First-principles data

B5Ir2PtW2 (space group Imm2) / r2SCAN / permittivity at 633 nm (ε1): 2.1 / permittivity at 633 nm (ε2): 23
Al4LaPd6 (space group P-6m2) / r2SCAN / permittivity at 633 nm (ε1): -3.4 / permittivity at 633 nm (ε2): 13
Mg4SnZn (space group R-3m) / r2SCAN / permittivity at 633 nm (ε1): 6.8 / permittivity at 633 nm (ε2): 5.7
Cu5LaP3 (space group Cmcm) / r2SCAN / permittivity at 633 nm (ε1): 13 / permittivity at 633 nm (ε2): 17
AlRh3Zn2 (space group Cmmm) / r2SCAN / permittivity at 633 nm (ε1): -0.63 / permittivity at 633 nm (ε2): 14
Cu2Si2Th (space group I4/mmm) / r2SCAN / permittivity at 633 nm (ε1): 6.8 / permittivity at 633 nm (ε2): 20
Y2RhPtAl4 (space group Amm2) / r2SCAN / permittivity at 633 nm (ε1): -2.8 / permittivity at 633 nm (ε2): 19
LaMg6Sr (space group Amm2) / r2SCAN / permittivity at 633 nm (ε1): -12 / permittivity at 633 nm (ε2): 14
Fe3Ni (space group Fm-3m) / r2SCAN / permittivity at 633 nm (ε1): -6.2 / permittivity at 633 nm (ε2): 22
AlGeLa (space group P6_3/mmc) / r2SCAN / permittivity at 633 nm (ε1): -1.7 / permittivity at 633 nm (ε2): 13
bcc Bi / r2SCAN+rVV10 / permittivity at 633 nm (ε1): -28 / permittivity at 633 nm (ε2): 20
Pd7CuSb2 (space group I4/mmm) / r2SCAN / permittivity at 633 nm (ε1): -5.6 / permittivity at 633 nm (ε2): 17
SrZnGe (space group P63/mmc) / r2SCAN / permittivity at 633 nm (ε1): 10 / permittivity at 633 nm (ε2): 23
LuNi4B (space group P6/mmm) / r2SCAN / permittivity at 633 nm (ε1): -5.7 / permittivity at 633 nm (ε2): 26
Ag8AuF6 (space group P-3) / r2SCAN / permittivity at 633 nm (ε1): 4.1 / permittivity at 633 nm (ε2): 2.9
NiPSr2 (space group R3m) / r2SCAN+rVV10 / permittivity at 633 nm (ε1): -1.8 / permittivity at 633 nm (ε2): 11
Ag2BaMg (space group R-3m) / r2SCAN / permittivity at 633 nm (ε1): -9.8 / permittivity at 633 nm (ε2): 6.9
Al3Ca3Ge2Ni (space group P-62m) / r2SCAN / permittivity at 633 nm (ε1): 8.0 / permittivity at 633 nm (ε2): 27
KNa11 (space group P6/mmm) / r2SCAN / permittivity at 633 nm (ε1): -7.9 / permittivity at 633 nm (ε2): 0.49
Sc5MgAl6 (space group Immm) / r2SCAN / permittivity at 633 nm (ε1): -0.59 / permittivity at 633 nm (ε2): 28
Ge2In6Ir (space group P-62m) / r2SCAN / permittivity at 633 nm (ε1): -14 / permittivity at 633 nm (ε2): 38
C4Ti3W (space group R-3m) / r2SCAN / permittivity at 633 nm (ε1): 4.9 / permittivity at 633 nm (ε2): 12
La2RuZn (space group Amm2) / r2SCAN / permittivity at 633 nm (ε1): -2.4 / permittivity at 633 nm (ε2): 22
PdPtSnY (space group F-43m) / r2SCAN / permittivity at 633 nm (ε1): -11 / permittivity at 633 nm (ε2): 10
Ag3BaGe (space group I4mm) / r2SCAN / permittivity at 633 nm (ε1): -1.1 / permittivity at 633 nm (ε2): 21
MgCu5Al2 (space group I41/amd) / r2SCAN / permittivity at 633 nm (ε1): 1.5 / permittivity at 633 nm (ε2): 11
HfIr6Sc5 (space group Immm) / r2SCAN / permittivity at 633 nm (ε1): -6.1 / permittivity at 633 nm (ε2): 13
Nb2WFe (space group P4/mmm) / r2SCAN / permittivity at 633 nm (ε1): 4.6 / permittivity at 633 nm (ε2): 30
CoNi (space group R-3m) / r2SCAN / permittivity at 633 nm (ε1): -11 / permittivity at 633 nm (ε2): 22
MgMnZr2 (space group P4/mmm) / r2SCAN / permittivity at 633 nm (ε1): -2.4 / permittivity at 633 nm (ε2): 23
AuPdTiZn (space group F-43m) / r2SCAN / permittivity at 633 nm (ε1): 1.7 / permittivity at 633 nm (ε2): 13
CsCl-type CdEr / r2SCAN / permittivity at 633 nm (ε1): -0.20 / permittivity at 633 nm (ε2): 17